Simulation summary

an As vacancy near the interface of Al2O3 on cation-terminated In0.5Ga0.5As(001), 7.9 Å into the In0.5Ga0.5As from interface 2, the lower cation-terminated (001) face of In0.5Ga0.5As against Al2O3, at a site bonded to 2 Ga + 2 In
functional: HSE06
remark: one site in one model; one charge is only metastable; includes a wider rearrangement of the stack; this method missed its lab check
transition level above valence band of In0.5Ga0.5As (-1/-2): 1.12 eV
transition level below conduction band of In0.5Ga0.5As (-1/-2): -0.60 eV
transition level above valence band of amorphous Al2O3 (-1/-2): 3.01 eV
transition level below conduction band of amorphous Al2O3 (-1/-2): 2.43 eV

quartz (silica) (No. 154), complex of a F interstitial defect and a P atom occupying a Si lattice site (Fᵢ–P_{Si}), charge +1, spin 1/2, about C1 symmetry, nucleus: O with 2 Si at 1.60 to 1.61 Å, 2.58 Å from the atom with the most spin
functional: r2SCAN on HSE06 geometries
remark: HSE06, which gave the structure, may spread the hole too far; in a test radical the isotropic part was over 25% off the all-electron value
isotropic ¹⁷O hyperfine coupling a: -9.38 MHz
axial ¹⁷O hyperfine coupling b (A∥ = a + 2b): -6.78 MHz

gas-phase dissociation AsMe2(NHMe) → AsMe(NHMe) + CH3
functional: PBE0-D3(BJ)//ωB97X-D3(BJ)
remark: not checked against measurements
bond dissociation energy at 0 K: 2.53 eV

pristine rutile SnO₂(110) after substitution of 2 Cl for each of 0.8 O/nm², 1.29 nm² supercell
functional: HSE06//r2SCAN+rVV10
remark: sensitive to the slab's thickness
shift of the vacuum level from the unmodified surface (against the potential deep in the slab): 0.17 eV

the fourth transition state in the aqueous cleavage of the Si-Ge bond of SiH2(GeH3)-GeH3 (a cluster model of SiGe) by F⁻, 3 further explicit waters, etchant at 1 mol/L, associative path; at this point: H transfer
functional: B3LYP-D4/C-PCM
Si-Ge distance (bond to the leaving group): 4.232 Å
magnitude of the imaginary frequency: 1262 cm-1

Cu in place of one Ni atom 1.6 Å below the Ni/Si-terminated NiSi(010) surface, axes b < a < c
functional: RPBE on rescaled rev-vdW-DF2 geometries
remark: the same calculation in rev-vdW-DF2 missed its lab check on pure metals
substitution energy (Cu taken from solid Cu, Ni returned to ferromagnetic solid Ni): 1.19 eV
segregation energy (from the like site 5.0 Å deep, negative if this site is favored): -0.07 eV

a Si vacancy near the interface of pseudomorphic Si0.75Ge0.25 on Si(001), 4.8 Å into the Si from interface 1, at a site bonded to 4 Si
functional: HSE06
remark: one site in one model; one charge is only metastable; this method missed its lab check
transition level above valence band of Si (+1/0): 0.16 eV
transition level below conduction band of Si (+1/0): 0.96 eV

zirconium carbide (No. 225), (1 1 1) surface plane, 16.3 Å slab, with a stepped cut in a cell of 6.66 × 6.66 Å at 60°, for the Zr atom 1.45 Å below the outermost atom
functional: r²SCAN
remark: may depend on the slab's thickness; r2SCAN probably overstates the clean faces' magnetism
Bader charge: 1.67 e
shortest Zr-C distance: 2.22 Å
atomic magnetic moment: 0.10 μB

bare (0001) face of ruthenium, reaction [C4H11O3P]* + Ru(tmm)(CO)3 → [C4H11O3P]Ru(tmm)(CO)2* + CO (Ru(tmm)(CO)3 = tricarbonyl(trimethylenemethane)ruthenium) at a full inhibitor layer of butylphosphonic acid (bound by BuPO3H2 → PC4H10O3* + ½ H2; 5.7 per nm²), surface cell area 1.57 nm², p = 10 Pa
functional: transition-state theory on optB88-vdW//r2SCAN+rVV10
remark: not checked against measurements; from a constrained structure, not a true saddle; the reference layer relaxed to a lower form; with estimated vibrations
log10 of the rate constant of the reaction from the adsorbed state in s⁻¹ (250 °C): -50.8

the gas-phase ion-pair formation e⁻ + WOI → WI⁺ + O⁻ + e⁻
functional: PBE0-D3(BJ)//ωB97X-D3(BJ)
remark: not checked against measurements
thermochemical threshold energy at 0 K: 13.53 eV

adlayer of MoCp on Si-terminated hexagonal MoSi2(10-11), supercell area of 1.78 nm²
functional: optB88-vdW//rev-vdW-DF2
remark: not checked against measurements; lies above a mixture of thinner and denser layers in rev-vdW-DF2
mean formation energy per adsorbate (2.8 per nm², against Mo(s), CH4(g) and H2(g)): 4.44 eV

clean amorphous InGaZnO₄, P atom (bonded to 3 H, and to Zn of the surface) of intact adsorbed PH3, adsorbed at a surface density of 0.86 × 10¹⁴ per cm²
functional: HSE06 ΔSCF on r2SCAN+rVV10 geometries
remark: its lab check passed, but had no case like this; one small patch, and a learned potential made the glass
core-level P 2p3/2 binding energy (from the vacuum level of the adsorbate-free surface, calibrated to one measured line): 138.05 eV

B at the Σ5 (310)[001] symmetric tilt grain boundary in fcc Cu, one solute atom per 0.81 nm²
functional: PBEsol
remark: the same calculation in r2SCAN missed its lab check
segregation energy from an interstitial site in bulk Cu (negative if bound) (most stable site): -1.72 eV

gaseous Te(NMe2)2⁺, doublet, cation of: bis(dimethylamido)tellurium
functional: ωB97X-D3(BJ)
zero-point energy: 4.490 eV

isolated system of one neutral helium atom and one neutral rhenium atom, most stable electronic state found, E = 0 for the dissociated atoms
functional: scalar-relativistic LDA
remark: not checked against measurements; lacks spin-orbit coupling, which matters here
interaction energy (0.6 Å apart): 141.3 eV
interaction energy (0.7 Å apart): 82.67 eV
interaction energy (0.8 Å apart): 49.91 eV
interaction energy (0.9 Å apart): 30.59 eV
interaction energy (1 Å apart): 18.87 eV
interaction energy (1.1 Å apart): 11.73 eV

gaseous Co(allyl)(CO)⁻, doublet, anion of: (allyl)(carbonyl)cobalt
functional: ωB97X-D3(BJ)
zero-point energy: 2.074 eV

B2 AuMg (No. 221)
functional: RPBE
remark: not checked against measurements
Fermi surface area summed over both spins: 33.6 Å⁻²
mean Fermi velocity: 13.7 ×10⁵ m/s
density of states at the Fermi level: 0.291 states/(eV atom)

interstitial H near the interface of amorphous Al2O3 on amorphous In3GaZn2O8, 2.3 Å into the amorphous Al2O3 from interface 1, bonded to 1 O at charge +1, bonded to 1 Ga + 1 In at charge -1
functional: r²SCAN
remark: one site in one model; shallow levels aren't counted
stable charge across the gap of amorphous In3GaZn2O8: 1 e

a-Si₃N₄ surface bearing 4.3 NH₂ groups and 4.3 NH groups per nm², inhibitor layer of chlorotrimethylsilane (bound by SiMe3Cl + H* → SiC3H9* + HCl), surface cell area 1.16 nm²
functional: r2SCAN+rVV10
remark: this method missed its lab check on layers' densities and losses; one patch of a glass that a learned potential made; the full layer is unfavourable at 200 °C and 100 Pa; the slab has a lower form; this layer may not form
saturation coverage (until sites run out or further molecules gain over 0.5 eV less than the first): 2.6 molecules per nm²

amorphous SiC:H with a hydrogen content of 42 at.% (simulation cell Si₄₀C₄₄H₆₀), reaction Si-H + NH3 → Si-NH2 + H2 of one molecule with one Si-H bond, at one 1.5 Å Si–H bond selected for a low transition-state energy, attacked Si coordinated by 1 H and 3 C, leaving H by 1 Si
functional: r2SCAN+rVV10
remark: barely checked against measurements; the glass is a bond-switching model; other bonds change too; probably about 0.2 eV too low, to judge by coupled cluster on molecules
transition-state energy (relative to the free gas and the empty glass): 1.50 eV
activation barrier (from the molecule's lowest state beside the bond): 1.79 eV

H₃PO₄ attack on a Ge(OH)₃-OGe(OH)₃ cluster representing GeO₂ with Ge–O bond rupture in aqueous medium, associative attack at 1 molar etchant, with 3 more water molecules included explicitly
functional: LC-ωPBE-D3(BJ)/SMD//B3LYP-D4
remark: this method missed its lab check; the change with temperature is unreliable
log10 of the Eyring rate per bond in s⁻¹ (80 °C, 1 mol/L of etchant): 5.1
log10 of the Eyring rate per bond in s⁻¹ (160 °C, 1 mol/L of etchant): 4.1

the reaction CH3CO* → CH2CO* + H* on Mo(110)
functional: harmonic transition-state theory on r2SCAN+rVV10//rev-vdW-DF2
remark: the same calculation in rev-vdW-DF2 missed its lab check on barriers
log10 of the forward rate constant in s⁻¹ (200 °C): 9.0
log10 of the forward rate constant in s⁻¹ (300 °C): 9.6
log10 of the forward rate constant in s⁻¹ (400 °C): 10.0
log10 of the backward rate constant in s⁻¹ (300 °C, per site at unit coverages): 6.8

wz-GaN with a cation-site La concentration of 41.7%, fully relaxed, single Ga₂₈La₂₀N₄₈ SQS, single domain
functional: r2SCAN+rVV10
remark: not checked against measurements
elastic constant C11: 131 GPa
elastic constant C12: 90 GPa
elastic constant C13: 92 GPa
elastic constant C33: 179 GPa
elastic constant C44: 27 GPa

monoclinic hafnium oxide, As atom occupying a Hf lattice site (As_{Hf}), ground-state configuration in each charge state
functional: r²SCAN
remark: not checked against measurements
relaxation volume (charge +1, Fermi level at the valence band top): -3.7 Å³
relaxation volume (charge +1, Fermi level at the conduction band bottom): -2.9 Å³
slope of the formation energy with tensile biaxial strain in the (001) plane (charge +1, Fermi level at the valence band top): 233 meV/%
slope of the formation energy with tensile strain under uniaxial stress along [100] (charge +1, Fermi level at the valence band top): 65 meV/%